Computed values

MnFeNi6 (P4/mmm) | MACE-MPA-0 (machine-learned potential) | elastic constant C<sub>44</sub> 129.5 GPa